GGA-PBEsol predicts that CaPt4Ag (F-43m) has an E_form of -0.50 eV/atom.